DFT results

DFT-HSE06 gives tetragonal Y2VPO8 (I-4m2, #119) (remark: doubtful: it includes the strain energy of another functional's geometry) an energy of mixing from YVO4 and YPO4 in the I41/amd structure of 6.085 meV/atom.